Calculations on monolayer WSe2 contacted by Ag(100) with r²SCAN+rVV10 with HSE06 band edges (remark: this method failed a lab check: a barrier's change between two contacts, against spectra) yield an electron barrier of 0.589 eV and a hole barrier of 1.16 eV. With r²SCAN+rVV10 with HSE06 band edges, we obtain for a film of FePt(100) [P4/mmm] on SrTa2O6(100) [Pnma] (remark: this method failed a lab check: a barrier's change between two metals on one substrate) an electron barrier of 0.321 eV and a hole barrier of 4.48 eV. Calculations on a film of LaRh(010) [Cmcm] on Ba2CaWO6(112) [I4/m] with r²SCAN+rVV10 with HSE06 band edges (remark: this method failed a lab check: a barrier's change between two metals on one substrate) yield an electron barrier of 0.226 eV and a hole barrier of 4.02 eV. Calculations on Pm-3n Mo3Si(100) on R-3m MgCN2(01-12) with r²SCAN+rVV10 with HSE06 band edges (remark: this method failed a lab check: a barrier's change between two metals on one substrate) yield an electron barrier of 1.87 eV and a hole barrier of 3.15 eV. Calculations on a film of Nb(110) [Im-3m] on 4H SiC(10-10) with r²SCAN+rVV10 with HSE06 band edges (remark: this method failed a lab check: a barrier's change between two metals on one substrate) yield an electron barrier of 1.63 eV and a hole barrier of 1.51 eV. With r²SCAN with hybrid band edges, we obtain for amorphous Al0.7Si0.3O1.65 in contact with GaN (remark: a learned potential made the glass; this method failed a lab check: barrier for electrons) an electron barrier of 3.33 eV. With r²SCAN+rVV10 with HSE06 band edges, we obtain for a film of FePt(001) [P4/mmm] on BaSnO3(100) [Pm-3m] (remark: this method failed a lab check: a barrier's change between two metals on one substrate) an electron barrier of -0.552 eV and a hole barrier of 3.14 eV. With r²SCAN+rVV10 with HSE06 band edges, we obtain for a film of Ta2C(0001) [P-3m1] on InSe(0001) [R3m] (remark: this method failed a lab check: a barrier's change between two metals on one substrate) an electron barrier of 0.571 eV and a hole barrier of 0.553 eV. Calculations on a film of Au(110) [Fm-3m] on ZnSe2(110) [Pa-3], lattice match 4 with r²SCAN+rVV10 with HSE06 band edges (remark: this method failed a lab check: a barrier's change between two metals on one substrate) yield an electron barrier of 0.945 eV and a hole barrier of 0.708 eV. Calculations on the ZrGe2/Cd2SeTe(001) contact with r²SCAN with HSE06 band edges (remark: this method failed a lab check: a barrier's change between two contacts on one III–V crystal; this method failed a lab check: a barrier's change between two nitrides or other such compounds on Si or Ge) yield an electron barrier of -0.00573 eV and a hole barrier of 1.10 eV. With r²SCAN+rVV10 with HSE06 band edges, we obtain for a film of TiSi2(010) [Cmcm] on SnSe(111) [Cmcm] (remark: this method failed a lab check: a barrier's change between two metals on one substrate) an electron barrier of 0.0535 eV and a hole barrier of 0.436 eV. With r²SCAN+rVV10 with HSE06 band edges, we obtain for I4/mcm Ta5Si3(110) on P-3m1 La2O3(0001) (remark: this method failed a lab check: a barrier's change between two metals on one substrate) an electron barrier of 1.58 eV and a hole barrier of 3.70 eV. With r²SCAN+rVV10 with HSE06 band edges, we obtain for P-3m1 Ta2C(0001) on F-43m InSb(111)A (remark: this method failed a lab check: a barrier's change between two metals on one substrate) an electron barrier of 0.222 eV and a hole barrier of -0.133 eV. With r²SCAN with HSE06 band edges, we obtain for the W/InP(110) contact (remark: this method failed a lab check: a barrier's change between two contacts on one III–V crystal; this method failed a lab check: a barrier's change between two nitrides or other such compounds on Si or Ge) an electron barrier of 0.358 eV and a hole barrier of 0.978 eV. Calculations on a film of Au(110) [Fm-3m] on RbHoS2(10-14) [R-3m] with r²SCAN+rVV10 with HSE06 band edges (remark: this method failed a lab check: a barrier's change between two metals on one substrate; 4f levels left out) yield an electron barrier of 1.00 eV and a hole barrier of 2.15 eV. Calculations on a film of Ti2InN(0001) [P63/mmc] on SrP(10-10) [P-62m] with r²SCAN+rVV10 with HSE06 band edges (remark: this method failed a lab check: a barrier's change between two metals on one substrate) yield an electron barrier of 0.240 eV and a hole barrier of 0.896 eV.